Calculations on luzonite AlGa3As4 with MACE-MPA-0 (machine-learned potential) yield an energy of mixing ΔE_mix (reference states: AlAs and GaAs, both in space group F-43m) of -1.262 meV/atom.